Calculated properties

crystal & space group & case & method & remark & result \\
\hline
RhAl3 & #63 & - & DFT (LDA) & - & density of states within about 0.2 eV of the Fermi energy 0.359 states/eV per atom \\
MoRuIrO6 & P3m1 & +1% biaxial strain in the (0001) plane, other dimensions held & PBEsol+U & - & density of states within about 0.2 eV of the Fermi energy 0.256 states/eV per atom; spin polarization P close to the Fermi level 3.54 %; largest local magnetic moment (spin contribution) 1.891 μ_B \\
SnSi5 & #156 & +1.5% (0001) biaxial strain & GFN1-xTB (tight binding) & - & cell volume per atom 24 A^3/atom \\
Mg3Hg4S5Se2 & #160 & - & DFT (PBEsol) & without LO-TO splitting & highest Γ-point phonon frequency 366 cm^-1 \\
AlB3SbAs3 & #6 & - & AM05 & - & harmonic mean of the directional hole effective masses 0.279 m0 \\
FePd2Cu & P4/mmm & +0.75% uniaxial strain along [001] & DFT (r2SCAN) & - & density of states within about 0.2 eV of the Fermi energy 0.567 states/eV per atom; average vF 5.135 10⁵ m/s; spin polarization P close to the Fermi level -55.22 %; largest local magnetic moment (spin contribution) 3.358 μ_B \\
orthorhombic palladium monosilicide & - & (001)-plane biaxial strain: -3%, cell clamped out of plane & DFT (PBEsol) & - & density of states within about 0.2 eV of the Fermi energy 0.266 states/eV per atom; E(ε) − E(0) 33.06 meV/atom; mean in-plane stress σ∥ (positive = tensile) -13.10 GPa \\
L12 VPd3 & - & - & SevenNet-0 (machine-learned potential) & not the ground state & lowest ω_opt(Γ) (< 0 if imaginary) 45.52 cm^-1 \\
BaAg2TiF8 & #10 & -0.75% (100) biaxial strain & DFT (r2SCAN) & without LO-TO splitting & highest Γ-point phonon frequency 591 cm^-1 \\
LaLu2Cu & P4mm & - & DFT (r2SCAN) & - & cell volume per atom 27 A^3/atom \\
RhClI2 & #12 & - & r2SCAN+D3(BJ)-ATM & doubtful & harmonic mean of the directional hole effective masses 1.623 m0 \\
MgCdZn2Te3S & #8 & - & PBEsol+D3(BJ) & - & conduction-band effective mass 0.13 m0 \\